First-principles data

Formula	Space group	Functional	Atomic volume [Å³ per atom]
Mn2MgK2P2F2	I4/mmm, no. 139	r2SCAN	16.9